* diamond cubic Si, niobium in an interstitial position, M$_{tot}$ = 3 μ_B at q = +2, M$_{tot}$ = 2 μ_B at q = +1: HISS (remark: such values missed their lab check) Franck–Condon shift d$_{FC}$ in charge state +2, from the geometry of charge state +1 0.09 eV, Huang–Rhys factor in charge state +2, starting from the geometry of charge state +1 3.1, effective phonon frequency ħΩ for charge state +2 in the +2/+1 configuration coordinate diagram 29 meV, Franck–Condon shift d$_{FC}$ in charge state +1, from the geometry of charge state +2 0.09 eV, Huang–Rhys factor in charge state +1, starting from the geometry of charge state +2 2.9, effective phonon frequency ħΩ for charge state +1 in the +2/+1 configuration coordinate diagram 31 meV
* bare Ir(111), reaction NMe2* → MeN=CH2* + H* (ligand's decomposition on a metal; following HNMe2 → NMe2* + H), 1.02 nm² cell: rev-vdW-DF2//r2SCAN+rVV10 (remark: not checked against measurements) reaction energy (negative = exothermic) -0.29 eV, ΔE$_{r}$ to the product at the lowest-energy site found -0.39 eV
* the aqueous reaction Si(CH3)3(OSi(OH)3) + NH2OH → Si(CH3)3(ONH2) + Si(OH)4, undissociated molecules at 1 mol/L in pure water, no explicit solvent: LC-ωPBE-D3(BJ)/SMD//B3LYP-D4 (remark: checked against only a few measurements) Gibbs free energy of reaction at 25 °C 19.8 kJ/mol
* B-doped polar orthorhombic Hf$_{0.5}$Zr$_{0.5}$O$_{2}$ (Pca2₁) with B on 6.25% of cation sites and charge-compensating vacancies on 1.56% of O sites, zero stress, single Hf$_{15}$Zr$_{15}$B$_{2}$O$_{63}$ SQS, single domain, axis 1 ∥ long axis, axis 3 ∥ P (fluorite reference): DFT-LDA (remark: not checked against measurements; uncertain, as one strain is very soft) 33 component of the piezoelectric strain tensor d -2.9 pm/V, 31 component of the piezoelectric strain tensor d 0.3 pm/V, 32 component of the piezoelectric strain tensor d -2.0 pm/V, 15 component of the piezoelectric strain tensor d 0.7 pm/V, 24 component of the piezoelectric strain tensor d 9.6 pm/V